Calculated properties

orthorhombic MgSe2O5 (magnesium diselenite) (Pbcn), N dopant on an O site (N_O), direct coordinates 0 0.43 0.25, Wyckoff symbol 4c / r2SCAN with HSE06 band edges / number of unpaired electrons in the +1 charge state: 0.00 / number of unpaired electrons in the 0 charge state: 1 / number of unpaired electrons in the -1 charge state: 0.00
La3Ga5SnO14 (P321), Mg on Ga's site, site 3f at 0.76 0 0.5 / r2SCAN with HSE06 band edges (remark: By its imaginary polar vibration the perfect crystal would distort at 0 K, and these numbers are for the undistorted form) / number of unpaired electrons in the +1 charge state: 0.00 / number of unpaired electrons in the 0 charge state: 1 / number of unpaired electrons in the -1 charge state: 0.00
rhombohedral CaY2ZrO6 (R3), N dopant on an O site (N_O), 9b (0.01, 0.37, 0.78) / r2SCAN with HSE06 band edges / number of unpaired electrons in the +3 charge state: 0.00 / number of unpaired electrons in the +2 charge state: 1 / number of unpaired electrons in the +1 charge state: 0.00 / number of unpaired electrons in the 0 charge state: 1 / number of unpaired electrons in the -1 charge state: 0.00
trigonal Sr3P6O6N8 (P-3), S dopant on a N site (S_N), 6g (0.03, 0.33, 0.39) / r2SCAN with HSE06 band edges (remark: further charges may be stable) / number of unpaired electrons in the +1 charge state: 0.00 / number of unpaired electrons in the -1 charge state: 0.00 / number of unpaired electrons in the -2 charge state: 1 / number of unpaired electrons in the -3 charge state: 0.00
Y6SeO12 (R-3), Y vacancy / r2SCAN with HSE06 band edges / number of unpaired electrons in the -3 charge state: 0.00
tungstenite (tungsten disulfide) (P63/mmc), Hf dopant on a W site (Hf_W) / r2SCAN+rVV10 with HSE06 band edges / number of unpaired electrons in the 0 charge state: 0.00 / number of unpaired electrons in the -1 charge state: 1 / number of unpaired electrons in the -2 charge state: 0.00
bridgmanite (MgSiO3) (Pnma), Si vacancy / r2SCAN with HSE06 band edges / number of unpaired electrons in the -3 charge state: 1 / number of unpaired electrons in the -4 charge state: 0.00
orthorhombic Sr3AlP3 (Cmce), native Al interstitial (Al_i) / r2SCAN+rVV10 with HSE06 band edges / number of unpaired electrons in the +3 charge state: 0.00 / number of unpaired electrons in the +2 charge state: 1 / number of unpaired electrons in the +1 charge state: 0.00
orthorhombic SiSe2 (Ibam), P on Si's site / r2SCAN+rVV10 with HSE06 band edges / number of unpaired electrons in the +1 charge state: 0.00 / number of unpaired electrons in the 0 charge state: 1 / number of unpaired electrons in the -1 charge state: 0.00
anatase titanium dioxide, Mn interstitial (Mn_i) / r2SCAN with HSE06 band edges (remark: further charges may be stable) / number of unpaired electrons in the +6 charge state: 3 / number of unpaired electrons in the +5 charge state: 2 / number of unpaired electrons in the +4 charge state: 3 / number of unpaired electrons in the +3 charge state: 4 / number of unpaired electrons in the +2 charge state: 3
tetragonal In2AlSb3 (I-4m2), Sb antisite on the Al site (Sb_Al) / r2SCAN+rVV10 with HSE06 band edges / number of unpaired electrons in the +2 charge state: 0.00 / number of unpaired electrons in the +1 charge state: 1 / number of unpaired electrons in the 0 charge state: 0.00
tetragonal AlVO4 (aluminum vanadate) (I-4), Mo dopant on a vanadium site (Mo_V) / r2SCAN with HSE06 band edges / number of unpaired electrons in the +1 charge state: 0.00 / number of unpaired electrons in the 0 charge state: 1
HfSnS3 (Pnma), interstitial Hf / r2SCAN+rVV10 with HSE06 band edges (remark: further charges may be stable) / number of unpaired electrons in the +4 charge state: 0.00 / number of unpaired electrons in the +3 charge state: 1 / number of unpaired electrons in the +1 charge state: 1
rhombohedral BaTiO3 (R3m), interstitial W / r2SCAN with HSE06 band edges (remark: further charges may be stable) / number of unpaired electrons in the +6 charge state: 0.00 / number of unpaired electrons in the +5 charge state: 1 / number of unpaired electrons in the +4 charge state: 0.00 / number of unpaired electrons in the +3 charge state: 1
cubic Ca2AuSb (Fm-3m), Sb vacancy (V_Sb) / r2SCAN+rVV10 with HSE06 band edges / number of unpaired electrons in the +1 charge state: 0.00 / number of unpaired electrons in the 0 charge state: 1
C13H20N2O (P-1), O vacancy / r2SCAN+rVV10 with HSE06 band edges (remark: further charges may be stable) / number of unpaired electrons in the +1 charge state: 1 / number of unpaired electrons in the 0 charge state: 0.00 / number of unpaired electrons in the -1 charge state: 1